Calculated properties

Within PBEsol on HSE06 geometries, the B_Si–Ge_Si center in α-quartz SiO2 in P3221, no. 154 (charge 0, spin 1/2, about C1 symmetry, nucleus: B with 3 O at 1.37 Å, part of the defect, 2.31 Å from the atom with the most spin) is found to have an isotropic component of the boron-11 hyperfine interaction of -1.80 MHz, a dipolar hyperfine coupling T of ¹¹B (A∥ = a_iso + 2T) of 1.07 MHz, a ¹¹B quadrupolar coupling constant CQ of 3.04 MHz and a N↑ − N↓ in the atom's Voronoi cell of -0.004 electrons.
One H2 molecule in organosilicate glass (SiCOH) with CH2 as a quarter of its bridges (modelled as Si32C16O48H32) was studied in rev-vdW-DF2 on r²SCAN+rVV10 geometries (remark: not checked against measurements; the glass is a bond-switching model), where its solution energy at the most stable site (relative to the free gas, negative if bound, median of 5 cells) equals -0.13 eV.
The reaction Si2H6(g) → Si2H5* + H* (dissociative adsorption) at the two atoms of the upper terrace's last dimer (bare Si and bare Si) on Si(001)-(2×1):H surface with SB steps of the rebonded type, bare only at the reaction site (surface supercell of 4.73 nm²) was studied in transition-state theory on RPBE//r²SCAN+rVV10 (remark: r2SCAN+rVV10 missed its lab check on barriers; a bare dimer is flat rather than buckled in some state), where its log10(rate/s⁻¹) per free site from the gas at 1 Torr, 400 °C equals -0.8, its log10(rate/s⁻¹) per free site from the gas at 1 Torr, 600 °C equals -0.2, its log10(rate/s⁻¹) per free site from the gas at 1 Torr, 800 °C equals 0.2 and its log10(rate/s⁻¹) per free site from the gas at 1 Torr, 1000 °C equals 0.5.
Within r²SCAN, an O atom (bonded to 3 In and 1 Zn; 3.74 Å from the defect) at an O vacancy holding one H (charge -1; as H on metal; the missing O was bonded to 4 In; nearest metals In at 1.9 Å, In at 2.0 Å, In at 2.3 Å, In at 2.3 Å and Ga at 3.5 Å) in amorphous oxide with a metal composition of In:Ga:Zn = 3:1:2 (remark: not checked against measurements; a learned potential made the glass; metals trap two of the electrons, and in HSE06 such forms are almost never as stable as charge +1; without the cell's charged background, about 0.2 eV higher per unit of positive charge; with the core hole its sign may differ) is found to have an O 1s binding energy shift in the initial-state approximation, relative to the O mean in the pristine film of -0.13 eV and an O 1s binding energy shift without final-state effects, relative to the same atom in the absence of the defect of -0.15 eV.
Within r²SCAN + harmonic transition-state theory, an O vacancy near the interface of amorphous HfO2 on amorphous In3GaZn2O8 (1.4 Å into the amorphous HfO2 from interface 2, total charge +2, reaction: H in the O vacancy + H on a nearby anion → the vacancy + H2) (remark: one path at one site in one model; the H2 is bound to the site; an end point may not be fully relaxed; may include a change elsewhere in the stack; the path dips below its start; only H's modes are counted; no tunnelling; not checked against measurements) is found to have a forward-rate isotope ratio, H over D, at T = 125 °C of 2.7 and a forward-rate isotope ratio, H over D, at T = 400 °C of 2.0.
Within HSE06 on r²SCAN+rVV10 geometries, polar orthorhombic (Pca21) ZrO2 with Nb on 3.12% of the cation sites and N on 1.56% of the anion sites (zero stress, one Zr31NbO63N SQS supercell, coherent switching path through the t-phase) is found to have a computed band-gap energy (at the transition state) of 4.75 eV.
wurtzite AlN alloyed with Ga and Lu at 4.17% and 4.17% of the cation sites, respectively (zero stress, one Al44Ga2Lu2N48 special quasirandom structure (SQS)) was studied in HSE06 (remark: the same calculation in r2SCAN+rVV10 missed its lab check), where its high-frequency dielectric constant perpendicular to the c axis equals 4.26 and its electronic contribution-only relative permittivity ε∞,33, 3 ∥ c equals 4.43.
The C_Al–C_Al center in α-Al2O3 in R-3c, no. 167 (most stable geometry for each charge state) was studied in r²SCAN (remark: the supercell may bias an open shell's anisotropy; not checked against measurements), where its lowest eigenvalue of the elastic dipole tensor in charge state +4, with the Fermi level at the VBM (positive for lattice expansion) equals -9.3 eV, its elastic dipole tensor, middle principal component, q = +4, EF at VBM, positive if the defect expands the lattice equals -4.6 eV and its largest principal value of the elastic dipole tensor in charge state +4 with the Fermi level at the VBM (positive for lattice expansion) equals 46.5 eV.
the reaction CH3NCH2* → CH3NCH* + H* on Si/Ti-terminated Ti5Si3(0001) was studied in rev-vdW-DF2 (remark: this method missed its lab check; the program warned about an electronic state), where its barrier height from the adsorbed reactant to the transition state equals 0.39 eV and its TS energy vs. gas-phase reactant equals -2.48 eV.
Within rev-vdW-DF2//r²SCAN+rVV10, the reaction AlMe3 → AlMe2* + Me* (AlMe3 = trimethylaluminium) at a full inhibitor layer of acetic acid (bound by AcOH → C2H3O2* + ½ H2; 7.6 per nm²), less one molecule per cell, on bare Ru(0001) (1.57 nm² cell) (remark: not checked against measurements) is found to have an energy change of reaction from isolated reactants to adsorbed products of -1.33 eV.
Within rev-vdW-DF2, the reaction WCp2* + O* → W(cyclo[CCHCHCHCH])(Cp)* + OH* on W(110) (remark: this method puts whole depositions too far uphill) is found to have a ΔE of reaction with adsorbates at infinite separation of 0.56 eV.
Within r²SCAN+rVV10, HCl adsorbed on hydroxylated hexagonal La2O3(0001), with 10.0 OH per nm² (coverage 0.83 per nm², intact) (remark: one of several forms of this termination; the surface is metastable, as it has a lower form; at best metastable, as a reacted form is lower in r2SCAN+rVV10) is found to have a shortest adsorbate-surface Cl(ads)···La(surf) contact (non-bonded) of 4.32 Å and a largest adsorption-induced change in Cl-H bond length of 0.005 Å.
wurtzite AlN with 16.7% Lu on the cation sublattice (film orientation (0001), -2% biaxial strain, Al40Lu8N48 simulation cell, one quasi-random structure) was studied in LDA (remark: not checked against measurements), where its a-axis lattice parameter equals 3.125 Å and its cell parameter c equals 5.093 Å.
the coincidence interface of Mo(110) with N-terminated TiN(111) (14:13 surface unit cells, twist angle 0.8°, in-plane strain in TiN of 0.2% and -2.7%) was studied in RPBE (remark: the same calculation in r2SCAN missed its lab check; an idealized interface), where its adhesion energy equals 3.98 J/m² and its W_sep (each side retains its interfacial atoms) equals 4.40 J/m².
Within r²SCAN+rVV10, Sc-substituted polar orthorhombic ZrO2 with Sc on 6.25% of cation sites and 1.56% of the O sites vacant to compensate it ((001)-oriented film, ε = -3% (biaxial), one Zr30Sc2O63 special quasirandom structure, monodomain, x1 along the long cell axis, x3 along P referenced to fluorite) (remark: not checked against measurements; functionals disagree widely) is found to have a 33 component of the piezoelectric stress tensor e of -0.36 C/m².
Within LDA on r²SCAN geometries, slip by 1/3[2-1-10] on (0001) in ZnS in P63mc (in the shuffle set) (remark: not checked against measurements) is found to have an unstable stacking fault energy γ_usf with in-plane relaxation also allowed of 854 mJ/m².